Task: estimate the PBEsol ΔSCF on HSE06 geometries result for an O atom (bonded to 2 Al at 1.87 to 1.89 Å and 2 Zr at 2.19 to 2.21 Å; 0.4 Å into the amorphous ZrO2 from the interface) in a stack of amorphous ZrO2 on amorphous Al2O3 (remark: atoms' shifts narrowly missed their lab check; one small model of the interface).
Answer: O 1s core-level shift with respect to the mean binding energy in the a-ZrO2 interior 0.57 eV, O 1s binding energy shift without final-state screening, measured from the average line inside the amorphous ZrO2 -0.02 eV and screening contribution to the O 1s binding energy shift relative to the average in the amorphous ZrO2 interior 0.59 eV

Q: What does r2SCAN ΔSCF give for a vacancy of Zn next to interstitial H in InGaZnO4 in P2/m (Ga and Zn ordered in rows, charge -1, atom: O with 2 Ga at 1.85 Å and 1 Zn at 2.17 Å, 2.0 Å from the defect) (remark: such values missed their lab check)?
A: The ΔE_B(O 1s) relative to the same site in the perfect lattice is -1.01 eV, the ΔE_B(O 1s) relative to the perfect-crystal O site average is -0.74 eV, the initial-state contribution to the O 1s core-level shift relative to the same site in the perfect crystal is -1.03 eV and the screening contribution to the O 1s binding-energy shift with respect to the corresponding site in the pristine crystal is 0.02 eV.

Task: estimate the r2SCAN ΔSCF on r2SCAN+rVV10 geometries result for an O atom (in BCl3HHfO2; bonded to B and Hf; accepting an H bond from O) of the adsorbed product of the step B-O-H* + HfCl4 → B-O-HfCl3* + HCl (earlier: BCl3 binds at O-H and loses Cl as HCl, then H2O replaces the grafted group's Cl with OH, releasing HCl (twice)) on hydroxylated α-cristobalite SiO2(101) (single silanols, 4.9 OH/nm²) (coverage 0.61 per nm²) (remark: not checked against measurements; the product may have lower forms).
Answer: ΔE_B(O 1s) relative to O bound to 2 H in H2O(g) -2.71 eV, initial-state term of ΔE_B(O 1s) relative to O attached to 2 H in H2O gas 0.20 eV and O 1s BE shift due to final-state effects, referenced to O with 2 bonded H neighbors in H2O vapor -2.91 eV

Q: What does RPBE ΔSCF on r2SCAN+rVV10 geometries give for an O atom (bonded to C and Ti, and to Al of the surface; one of 2 alike) of intact adsorbed Ti(OMe)4 on pristine RuAl(110) (coverage 1.00 per nm²) (remark: not checked against measurements)?
A: The core-level O 1s binding-energy shift (relative to O bonded to C and Ti in gaseous Ti(OMe)4, after adding the adsorbate-free surface's work function) is -0.97 eV.

Q: What does PBEsol ΔSCF on r2SCAN geometries give for Hf-site As in monoclinic HfO2 (charge -1, atom: O with 3 Hf at 2.08 to 2.13 Å and 1 As at 2.60 Å, 2.6 Å from the defect) (remark: such values missed their lab check)?
A: The ΔE_B(O 1s) relative to the same site in the perfect lattice is -0.83 eV and the ΔE_B(O 1s) relative to the perfect-crystal O site average is -0.59 eV.

Q: What does HSE06 ΔSCF on r2SCAN geometries give for an O atom (neighbours Zn at 1.99 Å (which has 4 O), Zn at 1.99 Å (4 O), Ga at 2.05 Å (5 O), In at 2.10 Å (5 O)) in a-InGaZnO (In:Ga:Zn = 5:1:3) (defect-free, quenched sample 3) (remark: not checked against measurements; a learned potential made the glass)?
A: The ΔE_B(O 1s) with respect to the pristine-film O average is -0.07 eV.

Q: What does LAK ΔSCF on r2SCAN geometries give for an O atom (neighbours Ga at 1.86 Å (which has 5 O), Zn at 1.87 Å (4 O), In at 2.05 Å (5 O); 2.51 Å from the defect) at an O vacancy (charge +2; the missing O was bonded to 2 In and 2 Zn; nearest metals Zn at 2.2 Å, Zn at 2.4 Å, In at 2.5 Å, In at 2.7 Å and Ga at 2.9 Å) in amorphous In-Ga-Zn oxide (In:Ga:Zn = 2:1:1) (remark: not checked against measurements; a learned potential made the glass; includes a lasting rearrangement of the glass; without the cell's charged background, about 0.2 eV higher per unit of positive charge)?
A: The ΔE_B(O 1s) with respect to the pristine-film O average is 0.09 eV.

Task: estimate the LAK ΔSCF on r2SCAN geometries result for an O atom (neighbours Zn at 1.95 Å (which has 5 O), Zn at 1.98 Å (4 O), Zn at 2.07 Å (5 O), In at 2.24 Å (6 O)) in amorphous In-Zn oxide (In:Zn = 1:1) (defect-free, quenched sample 2) (remark: not checked against measurements; a learned potential made the glass).
Answer: ΔE_B(O 1s) with respect to the pristine-film O average -0.35 eV

Task: estimate the HSE06 ΔSCF result for an O atom (bonded to 1 Al at 1.84 Å and 3 Hf at 2.07 to 2.46 Å; 0.5 Å into the amorphous HfO2 from the interface) in a stack of amorphous HfO2/amorphous Al2O3 heterostructure (remark: atoms' shifts narrowly missed their lab check; one small model of the interface).
Answer: O 1s core-level shift with respect to the mean binding energy in the a-HfO2 interior 0.61 eV

Task: estimate the HSE06 ΔSCF result for an O atom (bonded to 2 Al at 1.81 to 1.85 Å and 1 In at 2.14 Å; 0.7 Å into the amorphous Al2O3 from the interface) in a stack of Al2O3 on InP(001) with In termination (remark: atoms' shifts narrowly missed their lab check; one small model of the interface).
Answer: O 1s core-level shift with respect to the mean binding energy in the a-Al2O3 interior -0.39 eV

Q: What does r2SCAN ΔSCF give for an O atom (neighbours In at 2.14 Å (which has 7 O), In at 2.15 Å (5 O), In at 2.21 Å (6 O), In at 2.41 Å (6 O); 2.91 Å from the defect) at an O vacancy holding two H (charge 0; as two H on metals; the missing O was bonded to 4 In; nearest metals In at 2.1 Å, In at 2.2 Å, In at 2.6 Å, In at 2.6 Å and In at 3.5 Å) in indium gallium oxide (amorphous, 2 In per 1 Ga) (remark: not checked against measurements; a learned potential made the glass)?
A: The ΔE_B(O 1s) with respect to the pristine-film O average is -0.30 eV.

Q: What does r2SCAN ΔSCF on HSE06 geometries give for an O atom (bonded to 1 Al at 1.74 Å, 1 Zn at 2.04 Å and 1 In at 2.12 Å; 2.7 Å from the defect's centre; 0.7 Å into the amorphous In3GaZn2O8 from the interface) at an O vacancy (charge +2; 2.8 Å into the amorphous In3GaZn2O8 from the interface) in a stack of amorphous Al2O3/amorphous In3GaZn2O8 heterostructure (remark: atoms' shifts narrowly missed their lab check; one small model of the interface; includes a wider rearrangement of the stack; atoms move off their sites)?
A: The ΔE_B(O 1s) referenced to the average line position inside the a-In3GaZn2O8 layer without the defect is 0.23 eV.

Q: What does PBEsol ΔSCF on HSE06 geometries give for an O atom (bonded to 3 Al at 1.77 to 2.01 Å; 4.5 Å from the defect's centre; 5.1 Å into the amorphous Al2O3 from the interface at the N face (000-1) of Al0.25Ga0.75N) at an O vacancy (charge +2; 3.2 Å into the amorphous Al2O3 from the interface at the N face (000-1) of Al0.25Ga0.75N) in a stack of Al2O3/Al0.25Ga0.75N(0001) (remark: atoms' shifts narrowly missed their lab check; one small model of the interface; the glass has partly ordered; includes a wider rearrangement of the stack; atoms move off their sites)?
A: The ΔE_B(O 1s) referenced to the average line position inside the a-Al2O3 layer without the defect is -0.29 eV, the initial-state O 1s CLS vs. the mean line of the defect-free a-Al2O3 interior is -0.19 eV and the total minus initial-state O 1s BE shift, both measured from the mean line inside the amorphous Al2O3 with the defect absent is -0.10 eV.

Q: What does r2SCAN ΔSCF give for an O atom (neighbours Zn at 1.93 Å (which has 4 O), In at 2.07 Å (5 O), In at 2.16 Å (5 O); 2.56 Å from the defect) at interstitial H (charge -1; as H on metal; nearest metals In at 1.9 Å, Zn at 2.0 Å, In at 2.0 Å, Ga at 3.2 Å and In at 3.5 Å) in a-InGaZnO (In:Ga:Zn = 4:1:1) (remark: not checked against measurements; a learned potential made the glass; usually not the lowest form at this charge; without the cell's charged background, about 0.2 eV higher per unit of positive charge)?
A: The ΔE_B(O 1s) with respect to the pristine-film O average is -0.81 eV.

Task: estimate the LAK ΔSCF on r2SCAN geometries result for an O atom (neighbours Ga at 1.86 Å (which has 5 O), Zn at 1.94 Å (4 O), Ga at 2.00 Å (5 O), Zn at 2.08 Å (4 O)) in amorphous In-Ga-Zn oxide (In:Ga:Zn = 3:1:2) (defect-free, quenched sample 2) (remark: not checked against measurements; a learned potential made the glass).
Answer: ΔE_B(O 1s) with respect to the pristine-film O average 0.64 eV

Task: estimate the HSE06 ΔSCF on r2SCAN+rVV10 geometries result for an O atom (bonded to C, and to In of the surface; accepting an H bond from O) of intact adsorbed acetylacetone (enol) on pristine InP(110) (coverage 0.68 per nm²) (remark: not checked against measurements; less sure, as electrons probably drifted into a level that the hole pulls down).
Answer: core-level shift (CLS) of O 1s with respect to O bound to C in the free acetylacetone molecule 0.02 eV

Q: What does HSE06 ΔSCF on r2SCAN geometries give for an O atom (of a hydroxyl; neighbours Zn at 2.05 Å (which has 4 O), Zn at 2.09 Å (4 O), Zn at 2.13 Å (5 O); H at 0.968 Å; 0.97 Å from the defect) at interstitial H (charge +1; as a hydroxyl; nearest metals Zn at 2.3 Å, Zn at 2.4 Å, Zn at 2.5 Å, Zn at 2.6 Å and Zn at 2.7 Å) in indium zinc oxide (amorphous, 1 In per 3 Zn) (remark: a learned potential made the glass; without the cell's charged background, about 0.2 eV higher per unit of positive charge)?
A: The ΔE_B(O 1s) with respect to the pristine-film O average is 1.45 eV.

Q: What does PBEsol ΔSCF on HSE06 geometries give for an O atom (bonded to 2 Si at 1.62 to 1.73 Å with an angle of 126°; 2.3 Å from the defect's centre; 0.4 Å into the Si from the interface) at interstitial H (charge -1; 2.5 Å into the Si from the interface) in a stack of model structure 2 for the SiO2-on-Si(001) system (remark: atoms' shifts narrowly missed their lab check; one small model of the interface)?
A: The change in the same atom's O 1s binding energy on introducing the defect is -0.97 eV, the contribution of initial-state effects to the oxygen 1s XPS shift compared with the same atom without the defect is -0.80 eV and the final-state component of the O 1s CLS vs. the same atom in the defect-free cell is -0.17 eV.

Task: estimate the PBEsol ΔSCF on r2SCAN+rVV10 geometries result for an O atom (in C4CrO4; bonded to C; one of 2 alike) of reacted Cr(CO)6 (split into C4CrO4 (on Ru) and 2 × CO (on Ru)) on clean Ru(0001) (coverage 0.99 per nm²) (remark: not checked against measurements; other products may be lower; a charge-transfer final state, so the main line may lie higher).
Answer: O 1s binding energy shift relative to O bonded to C in gas-phase Cr(CO)6 (work function of the adsorbate-free surface added) -2.91 eV

Q: What does LAK ΔSCF on r2SCAN geometries give for an O atom (bonded to 1 Ti at 1.98 Å and 2 Zr at 2.08 to 2.17 Å; 0.9 Å from the defect's centre; 2.0 Å into the monoclinic ZrO2(010) from the electrode's outer plane) at an O vacancy (2.0 Å into the monoclinic ZrO2(010) from the electrode's outer plane) in a stack of m-phase ZrO2(010) film between TiN(001) contacts with 5.5 added oxygen atoms per square nanometer (remark: atoms' shifts narrowly missed their lab check; one small model of the interface; includes a wider rearrangement of the stack; atoms move off their sites; the defect has rebonded away from its first site)?
A: The change in the same atom's O 1s binding energy on introducing the defect is 0.48 eV.

Task: estimate the HSE06 ΔSCF on r2SCAN geometries result for an O atom (of a hydroxyl; neighbours In at 2.13 Å (which has 5 O), Zn at 2.16 Å (4 O), In at 2.22 Å (5 O); H at 0.976 Å; 0.98 Å from the defect) at interstitial H (charge +1; as a hydroxyl; nearest metals In at 2.6 Å, In at 2.7 Å, Zn at 2.9 Å, In at 3.2 Å and In at 3.3 Å) in a-InGaZnO (In:Ga:Zn = 4:2:3) (remark: a learned potential made the glass; without the cell's charged background, about 0.2 eV higher per unit of positive charge).
Answer: ΔE_B(O 1s) with respect to the pristine-film O average 1.90 eV

Q: What does r2SCAN ΔSCF give for an O atom (neighbours Ga at 1.95 Å (which has 5 O), Ga at 2.05 Å (5 O), In at 2.19 Å (5 O), In at 2.29 Å (6 O)) in amorphous In-Ga-Zn oxide (In:Ga:Zn = 2:2:1) (defect-free, quenched sample 7) (remark: not checked against measurements; a learned potential made the glass)?
A: The ΔE_B(O 1s) with respect to the pristine-film O average is -0.14 eV.

Task: estimate the HSE06 ΔSCF on r2SCAN+rVV10 geometries result for an O atom (bonded to C, and to Al of the surface) of intact adsorbed CF3COOH on clean α-Al2O3(0001) (coverage 0.73 per nm²) (remark: not checked against measurements; at best metastable, as a reacted form is lower; a bond of the surface opens).
Answer: O 1s core-level shift with respect to C-bound O in gaseous CF3COOH -2.97 eV

Task: estimate the HSE06 ΔSCF on r2SCAN geometries result for Zn on Ti's site in tetragonal SrTiO3 in I4/mcm (charge -2, atom: O with 1 Ti at 1.83 Å, 1 Zn at 2.05 Å and 4 Sr at 2.59 to 2.88 Å, 2.0 Å from the defect) (remark: such values missed their lab check).
Answer: ΔE_B(O 1s) relative to the same site in the perfect lattice -0.20 eV and ΔE_B(O 1s) relative to the perfect-crystal O site average -0.20 eV

Task: estimate the r2SCAN ΔSCF result for an O atom (neighbours Ga at 1.92 Å (which has 4 O), Zn at 1.97 Å (4 O), Zn at 1.99 Å (4 O), Zn at 2.05 Å (4 O); 2.48 Å from the defect) at an O vacancy (charge +2; the missing O was bonded to 1 In and 3 Zn; nearest metals Zn at 2.0 Å, Zn at 2.0 Å, Zn at 2.3 Å, In at 2.4 Å and In at 3.3 Å) in amorphous In-Ga-Zn oxide (In:Ga:Zn = 1:1:2) (remark: not checked against measurements; a learned potential made the glass; includes a lasting rearrangement of the glass; without the cell's charged background, about 0.2 eV higher per unit of positive charge).
Answer: ΔE_B(O 1s) with respect to the pristine-film O average 0.88 eV

Q: What does HSE06 ΔSCF give for an O atom (bonded to 2 Ga at 1.81 to 1.82 Å with an angle of 112°; 1.8 Å from the defect's centre; 3.9 Å into the amorphous InGaZnO4 from the interface) at a Ga vacancy with added H (charge +1; spin moment 1 μB; 2.8 Å into the amorphous InGaZnO4 from the interface) in a stack of amorphous SiO2/amorphous InGaZnO4 heterostructure (remark: atoms' shifts narrowly missed their lab check; one small model of the interface; the mean of any spin-split line; includes a wider rearrangement of the stack)?
A: The ΔE_B(O 1s) referenced to the average line position inside the a-InGaZnO4 layer without the defect is -0.30 eV.

Task: estimate the HSE06 ΔSCF result for the mean line of the regular O atoms inside the amorphous SiO2 in a stack of amorphous Y2O3/amorphous SiO2 heterostructure (remark: one small model of the interface; includes this model's interface dipole).
Answer: O 1s core-level shift with respect to the mean binding energy in the a-Y2O3 interior 3.43 eV

Q: What does PBEsol ΔSCF on r2SCAN+rVV10 geometries give for an O atom (in C6H5CoO; bonded to C, and to 2 Mo of the surface) of the adsorbed product of the step CoCp(CO)2 → Co(C5H5)(CO)* + CO* on clean Mo(110) (coverage 0.89 per nm²) (remark: not checked against measurements; the product may have lower forms)?
A: The core-level O 1s binding-energy shift (relative to O bonded to C in gaseous CoCp(CO)2, after adding the adsorbate-free surface's work function) is -2.96 eV.

Task: estimate the HSE06 ΔSCF on r2SCAN geometries result for an O atom (neighbours Zn at 1.91 Å (which has 4 O), Zn at 1.91 Å (4 O), In at 2.04 Å (5 O)) in a-InGaZnO (In:Ga:Zn = 5:1:6) (defect-free, quenched sample 3) (remark: not checked against measurements; a learned potential made the glass).
Answer: ΔE_B(O 1s) with respect to the pristine-film O average -0.02 eV

Q: What does r2SCAN ΔSCF give for an O atom (neighbours Zn at 2.01 Å (which has 4 O), In at 2.09 Å (6 O), In at 2.13 Å (6 O), In at 2.35 Å (6 O)) in amorphous In-Zn oxide (In:Zn = 5:1) (defect-free, quenched sample 1) (remark: not checked against measurements; a learned potential made the glass)?
A: The ΔE_B(O 1s) with respect to the pristine-film O average is 0.11 eV.

Task: estimate the HSE06 ΔSCF on r2SCAN geometries result for an O atom (neighbours Ga at 1.89 Å (which has 4 O), Ga at 1.90 Å (5 O), Zn at 2.01 Å (4 O), Zn at 2.45 Å (5 O)) in gallium zinc oxide (amorphous, 1 Ga per 2 Zn) (defect-free, quenched sample 1) (remark: not checked against measurements; a learned potential made the glass).
Answer: ΔE_B(O 1s) with respect to the pristine-film O average -0.01 eV

Task: estimate the LAK ΔSCF on r2SCAN geometries result for an O atom (neighbours In at 2.07 Å (which has 5 O), In at 2.07 Å (6 O), In at 2.08 Å (6 O)) in indium gallium oxide (amorphous, 1 In per 1 Ga) (defect-free, quenched sample 2) (remark: not checked against measurements; a learned potential made the glass).
Answer: ΔE_B(O 1s) with respect to the pristine-film O average -0.52 eV